Nb5 Ta6 Ti1 (space group Immm) by r2SCAN meta-GGA -> reflectance at 450 nm 48 %, reflectance at 550 nm 44 %, reflectance at 633 nm 53 %, reflectance at 650 nm 57 %